Calculated properties

Calculations on NaNbNF3 (space group Cmc21) with GW (G0W0@r2SCAN) yield a computed band gap Eg of 3.79 eV.
Calculations on Ca2PtTiO6 (space group P21/c) with HSE yield a computed band gap Eg of 2.39 eV.